aqueous HF attack on the Sn-O bond joining Sn(OH)$_{3}$ and OZn(OH)(H$_{2}$O)$_{2}$ in a cluster model of an In/Ga/Zn/Sn oxide like IGZO or ITO, 3 additional explicit water molecules, 1 M etchant, pathway in which the metal first binds the incoming group; ωB97M-V/SMD//B3LYP-D4 (remark: this method missed its lab check; includes the metal's uptake of water; the metal may hold too few waters; forms with a further bridge, which can be much lower, were left out); electronic energy of the uncleaved intermediate with a new non-water group attached to the metal, relative to the sum of the isolated reactant energies: -205.8 kJ/mol; ΔE$_{elec}$ of the Sn–O bond-breaking transition state TS2 vs. separated reactants: -143.9 kJ/mol; electronic energy of the product complex relative to the isolated reactants: -170.5 kJ/mol
rupture of the Si–N linkage upon OH⁻ attack on Si(OH)$_{3}$–NHSiF$_{3}$ (a molecular model of silicon nitride) in aqueous media, associative pathway, 3 additional explicit waters, etchant concentration 1 mol/L; ωB97M-V/SMD//B3LYP-D4 (remark: this method missed its lab check); E$_{el}$(adduct intermediate) − E$_{el}$(separated reactants): -87.2 kJ/mol
the aqueous cleavage of the Ga-N bond of Ga(OH)2(H2O)-NHGa(OH)2(H2O) (a cluster model of GaN) by H2O2 (keeping its O-O bond), 3 further explicit waters, etchant at 1 mol/L, a path on which the metal first binds the new group; ωB97M-V/SMD//B3LYP-D4 (remark: this method missed its lab check; includes the metal's uptake of water; the metal may hold too few waters; forms with a further bridge, which can be much lower, were left out); electronic energy of the uncleaved intermediate with a new non-water group attached to the metal, relative to the sum of the isolated reactant energies: -83.3 kJ/mol; electronic energy of the product complex relative to the isolated reactants: -90.1 kJ/mol